Simulation summary

Calculations on Mo<sub>2</sub>CuNi [Pmm2] (on the lattice of Mo2IrNi) with r2SCAN+SOC yield a density of states within about 0.2 eV of the Fermi energy of 0.772 states/eV per atom and an average v<sub>F</sub> of 3.159 10⁵ m/s. With MACE-MPA-0 (machine-learned potential), we obtain for BaRh<sub>2</sub>GeAs [I4mm] (+3% biaxial strain in the (001) plane) a mean atomic volume of 22.5 Å3/atom. Calculations on rock-salt SnSe (+1.2% uniaxial strain along [110]) with DFT-LDA (remark: doubtful; without LO-TO splitting) yield a highest optical phonon frequency at Γ of 44 1/cm. With SCAN+rVV10, we obtain for ScSi2NbO8 [I-4] a directionally averaged hole effective mass (harmonic mean) of 1.501 m_0. With r2SCAN+D3(BJ), we obtain for Hf<sub>2</sub>PtS<sub>5</sub>Se [P3m1] (+1% uniaxial strain along [1-100]) an elastic strain energy of 1.005 meV atom⁻¹ and an axial stress under uniaxial loading (tensile positive) of 1.502 GPa. In experiments on unstrained Ti3Al (P63/mmc), the band gap is 0 eV (metallic, no gap). Calculations on Ti<sub>3</sub>Al [I4/mmm] (on the lattice of Ti3In) with r2SCAN+D3(BJ)-ATM yield a computed VBM–CBM gap of 0.00 eV. Calculations on MoCu<sub>3</sub> [Fm-3m] with LDA+SOC yield a computed VBM–CBM gap of 0.00 eV. With r2SCAN meta-GGA, we obtain for Hg2SnSiAs4 [I-42m] a lowest q = 0 optical phonon frequency ν<sub>opt</sub> (minus sign if imaginary) of 15.98 1/cm.